We ran r2SCAN+D4 on monoclinic Y2Br3 [C2/m, no. 12] and found that its density is 4.61 g/cm³ and its energy above competing phases is -14 meV/atom.
When LiMgPdSb [F-43m] is calculated with r²SCAN, the density is 6.27 g/cm³, the energy above competing phases is 91 meV/atom, the cohesive energy is 3.09 eV/atom and the states at Fermi level is 0.10 per eV per atom.
We ran r²SCAN on Na3VO4 [P63mc] and found that its volume is 14.7 Å³/atom.
We ran r2SCAN+rVV10 on triclinic Rb4Bi5Se10 [P-1, no. 2] and found that its magnetic moment is 0.00 μB/atom.
We ran a learned potential, on a structure that the potential relaxed and DFT didn't on SrSb [Cmce] and found that its volume by a learned potential, on a structure that it relaxed and DFT didn't is 34.65 Å³ per atom, its formation energy by a learned potential, on a structure that it relaxed and DFT didn't is -1.017 eV per atom and its energy above rivals by a learned potential, on a structure that it relaxed and DFT didn't is 104 meV per atom.
When α-BaAl2Ge2 is calculated with r²SCAN, the density is 4.64 g/cm³, the energy above competing phases is -116 meV/atom, the cohesive energy is 3.89 eV/atom and the states at Fermi level is 0.05 per eV per atom.
When triclinic K2Fe6O9 [P-1, no. 2] is calculated with r2SCAN+U, the largest atomic moment is 3.81 μB, the magnetisation is 0.00 T and the lead of parallel spins over the best other order is -206 meV per magnetic atom.
When MgTiNbB6 [P-6m2] is calculated with r²SCAN, the volume is 9.0 Å³/atom.
We ran r²SCAN on Zr6Co2Cu [I4/mcm] (remark: the magnetic order is undecided) and found that its largest atomic moment is 0.58 μB, its magnetisation is 0.00 T, its size of the spin polarisation at Fermi level is 0.0 % and its lead of parallel spins over the best other order is -2 meV per magnetic atom.
We ran r²SCAN on rock salt RbBr and found that its magnetic moment is 0.00 μB/atom.
When vulcanite CuTe [Pmmn] is calculated with HSE, the density is 6.50 g/cm³. Experimentally, it has a density of 7.1 g/cm³ (vulcanite, calculated from unit cell, X-ray).
We ran r2SCAN+U+rVV10 on monoclinic NiTeO4 [P2_1/c, no. 14] and found that its density is 6.35 g/cm³ and its energy above competing phases is -54 meV/atom.